r2SCAN-D4/SMD//B3LYP-D4 with 12 explicit outer waters predicts that the aqueous equilibrium [NiCl2(H2O)4] + Cl⁻ ⇌ [NiCl3(H2O)3]⁻ + H2O (remark: the same calculation in ωB97M-V/SMD missed its lab check; the method's mean absolute error on like measurements is 1.9 log units) has a log K for binding at 25 °C of -3.4.

PBEsol on r2SCAN geometries predicts that an Rb atom dissolved interstitially in amorphous SiO<sub>2</sub> (q = +1, cell-to-cell mean) (remark: the same calculation in r2SCAN missed its lab check; a learned potential made the glass) has an E<sub>m</sub> for migration 10 Å away from the lowest-energy site of 0.95 eV.

r2SCAN-D4//ωB97X-D3(BJ) gives the gas-phase dissociation Ir(acac)(cod) → Ir(acac) + cod (acac: acetylacetonato, cod: 1,5-cyclooctadiene) (remark: not checked against measurements) a bond strength (BDE, 0 K) of 5.26 eV.

DFT-r2SCAN predicts that the (N<sub>O</sub>–Al<sub>Hf</sub>) defect complex in monoclinic HfO<sub>2</sub> (charge +2, at a 3-fold site of O, C1 symmetry, local vibrational mode: the only one) (remark: its lab check passed, but had no case like this) has an ω<sub>harm</sub> of 987 cm^-1, a harmonic LVM frequency (defect nitrogen as ¹⁵N instead of ¹⁴N) of 968 cm^-1 and a harmonic wavenumber after ¹⁶O → ¹⁸O isotopic substitution of one oxygen atom 1.43 Å from the defect's nitrogen of 971 cm^-1.

DFT-r2SCAN predicts that Ga1 N1 (P6<sub>3</sub>mc, hexagonal) (wurtzite phase, under pure shear stress on the (11-20) plane in the [0001] direction) (remark: past the first instability in r2SCAN) has a smallest gallium–nitrogen separation at maximum stress between atoms that were neighbours at zero strain of 1.91 Å and a maximum Ga–N bond length at peak stress (bonds as defined in the unstrained crystal) of 2.11 Å.

DFT-PBEsol predicts that (Mg, Zr)-codoped wurtzite AlN (25% and 25% of cation sites, respectively) with the dopants ordered into continuous columns parallel to c (supercell of Al<sub>24</sub>Mg<sub>12</sub>Zr<sub>12</sub>N<sub>48</sub>, σ<sub>ij</sub> = 0 for all components) has a stiffened longitudinal acoustic velocity along c of 7.78 km s⁻¹.

r2SCAN+rVV10//rev-vdW-DF2 predicts that the splitting of adsorbed SiCl<sub>2</sub>N(CH<sub>3</sub>)<sub>2</sub> into adsorbed SiClN(CH<sub>3</sub>)<sub>2</sub> and one chlorine adatom on the silicon-terminated (10-11) plane of hexagonal MoSi<sub>2</sub> (remark: the same calculation in rev-vdW-DF2 missed its lab check) has a forward activation barrier from the adsorbed reactant of 0.40 eV.

transition-state theory on PBE0-D3(BJ) predicts that the gas-phase reaction Mo(OtBu)6 → Mo(OH)(OtBu)5 + Me2C=CH2 (remark: not checked against measurements) has a lg(k∞/s⁻¹) at T = 200 °C of -7.5, a lg(k∞/s⁻¹) at T = 300 °C of -3.9 and a lg(k∞/s⁻¹) at T = 400 °C of -1.3.

ωB97M-V//ωB97X-D3(BJ) gives dissociative electron ionisation of an isolated SiH<sub>3</sub>O molecule into SiH<sub>3</sub>⁺, atomic oxygen and 2 outgoing electrons (parent molecule: siloxy radical) (remark: not checked against measurements) a thermochemical onset at 0 K of 12.63 eV.

optB88-vdW//rev-vdW-DF2 gives ligand loss from Mo(CH<sub>3</sub>C(CH<sub>2</sub>)(CH<sub>3</sub>)N)((CH<sub>3</sub>)<sub>3</sub>CN)* to give Mo((CH<sub>3</sub>)<sub>3</sub>CN)* and CH<sub>3</sub>C(CH<sub>2</sub>)(CH<sub>3</sub>)N* on Mo(321) (remark: the same calculation in rev-vdW-DF2 missed its lab check) a forward activation barrier from the adsorbed reactant of 1.48 eV.

r2SCAN ΔSCF gives an O atom (neighbours Zn at 1.95 Å (which has 4 O), Ga at 2.06 Å (5 O), In at 2.10 Å (5 O), In at 2.34 Å (6 O)) in amorphous In-Ga-Zn oxide (In:Ga:Zn = 5:1:3) (defect-free, quenched sample 4) (remark: not checked against measurements; a learned potential made the glass) an O 1s BE shift vs. mean O BE of the defect-free film of 0.13 eV.

r2SCAN with half a core hole gives an O atom (neighbours In at 2.05 Å (which has 4 O), In at 2.12 Å (6 O), In at 2.20 Å (5 O); 2.12 Å from the defect) at an O vacancy (charge +2; the missing O was bonded to 4 In; nearest metals In at 2.2 Å, In at 2.5 Å, In at 2.9 Å, In at 3.0 Å and In at 3.6 Å) in amorphous form of In<sub>2</sub>O<sub>3</sub> (1 eV broadening, energies calibrated against the measured ZnO peak) (remark: such values missed their lab check; a learned potential made the glass) an O K-edge onset energy (σ = 0.25 Mb) of 530.97 eV, an intensity-weighted mean energy of the O K-edge absorption (528–548 eV) of 538.18 eV, an oxygen K-edge absorption peak energy (1st of 2 peaks) of 533.2 eV and an O K-edge XAS peak position (peak 2 of 2) of 537.9 eV.

harmonic transition-state theory on RPBE//rev-vdW-DF2 predicts that the reaction cyclo[CH(O)CHCHCHCH]* → (Cp)* + O* on W(110) has a base-10 logarithm of the forward reaction rate constant in s⁻¹ at 200 °C of 10.8, a base-10 logarithm of the forward reaction rate constant in s⁻¹ at 300 °C of 11.3, a base-10 logarithm of the forward reaction rate constant in s⁻¹ at 400 °C of 11.7 and a lg(k<sub>rev</sub>/s⁻¹) at 300 °C, site-normalised, unit coverages of -3.0.

transition-state theory on rev-vdW-DF2//r2SCAN+rVV10 (no better than guessing on published processes) gives the initial uptake of tetraisopropoxohafnium after the inhibitor bis(dimethylamino)dimethylsilane (100 Pa; a full layer wherever it stays) on bare W(110) surface relative to amorphous SiO<sub>2</sub> with 4.1 OH nm⁻² (p<sub>precursor</sub> = 10 Pa) (remark: this method missed its lab check on sticking probabilities; first steps on ideal surfaces, not a film's selectivity; one patch of a glass that a learned potential made; the slab has a lower form; this approach missed its lab check on selectivity; uptake on SiO2 may be too high; uptake on W(110) may be too high) a log10 of the relative uptake rate on W(110) versus SiO<sub>2</sub> at 150 °C of -6.6 and a log10 of the relative uptake rate on W(110) versus SiO<sub>2</sub> at 250 °C of -5.6.

rev-vdW-DF2 predicts that surface-bound SiI<sub>3</sub> on IrSi (011) in the b < a < c axis setting, Si-terminated (remark: some starts fell apart, so it may be short-lived) has a shortest I–Si bond length between adsorbate and surface of 2.71 Å, a shortest Si–Ir bond length between adsorbate and surface of 2.29 Å and a longest I-Si bond length in the adsorbate of 2.82 Å.

DFT-PBEsol predicts that the band of the symmetric N-C stretch of CH3 bonded to N (mixed with the rock of CH3 bonded to N; 2 modes per cell) at the reacting site after the step Si-H* + HfCp(NMe2)3 → Si-Hf(C5H5)(NMe2)2* + HNMe2 on H-passivated Si(100)-2×1 surface made up of H–Si–Si–H dimers (1.2 nm² per periodic cell) (remark: the product may have lower forms) has an average length of the bonds undergoing the stretching vibration of 1.447 Å.

HSE06 on r2SCAN geometries predicts that an O atom (bonded to 2 In, 1 Ga and 1 Zn; 2.74 Å from the defect) at an O vacancy holding two H (charge 0; as two H on metals; the missing O was bonded to 3 In; nearest metals In at 2.1 Å, In at 2.1 Å, In at 2.1 Å, Ga at 3.2 Å and Zn at 3.7 Å) in amorphous InGaZnO_x (In/Ga/Zn molar ratio 1/2/1) (remark: such values missed their lab check; a learned potential made the glass) has a ¹⁷O C_Q of -2.42 MHz.

DFT-r2SCAN predicts that N1 Ta1 (P-6m2, hexagonal) (WC prototype, uniaxial deformation normal to the (11-20) plane, zero transverse strain) has a volumetric strain at a tensile strain of 18% of 18.0 %, a volumetric strain at a tensile strain of 21% of 21.0 %, a volumetric strain at a tensile strain of 24% of 24.0 %, a volumetric strain at a tensile strain of 27% of 27.0 %, a volumetric strain at a tensile strain of 30% of 30.0 % and a volumetric strain at a tensile strain of 33% of 33.0 %.

DFT-r2SCAN gives interstitial Co in zinc-blende GeSi (F-43m) a Q<sub>Bader</sub>(Co), q = +1 of 0.29 e, a Q<sub>Bader</sub>(Co), q = 0 of 0.06 e and a Q<sub>Bader</sub>(Co), q = -1 of -0.26 e.

ωB97M-V//r2SCAN+rVV10 predicts that Mo(CO)6 adsorbed on amorphous Si<sub>2</sub>N<sub>2</sub>O slab bearing NH<sub>2</sub> (1.7 nm⁻²), OH (3.4 nm⁻²) and NH (3.4 nm⁻²) (in-plane cell area 1.18 nm²) (remark: not checked against measurements; one patch of a glass that a learned potential made; the slab has a lower form) has a molecular E<sub>ads</sub>, negative for exothermic adsorption of -0.68 eV.

r2SCAN-D4/SMD//B3LYP-D4 with no outer waters and a literature proton hydration energy predicts that [Al(H<sub>3</sub>SiO<sub>4</sub>)(H<sub>2</sub>O)<sub>5</sub>]²⁺(aq) ⇌ [Al(H<sub>3</sub>SiO<sub>4</sub>)(OH)(H<sub>2</sub>O)<sub>4</sub>]⁺(aq) + H⁺(aq) (ligand, in any protonation state: silicate) (remark: the same calculation in ωB97M-V/SMD missed its lab check; the method's mean absolute error on like measurements is 4.0 log units) has a negative base-10 logarithm of the acid dissociation constant at 25 °C of 0.9.

ωB97M-V//ωB97X-D3(BJ) gives the gas-phase dissociation SiH2(SMe2)⁻ (in loosely held pieces) → SiH(SMe2)⁻ + H (remark: not checked against measurements) a dissociation energy (T = 0 K) of 3.01 eV.

r2SCAN-D4//PBE0-D3(BJ) predicts that the gas-phase reaction La(Me-amd)3 + H2O → La(OH)(Me-amd)2 + HMe-amd (Me-amd: N,N'-dimethylacetamidinato) (remark: not checked against measurements) has a ΔH(298 K) of reaction of 3.8 kJ/mol.

DD-PBE0 predicts that H interstitial in amorphous Ga-Zn-O (Ga:Zn = 1:1) (32 potential electron traps sampled, Fermi level at the conduction band bottom) (remark: a learned potential made the glass) has a fraction of sites with stable charge state -1 of 94 % and a fraction of sites with stable charge state +1 of 6 %.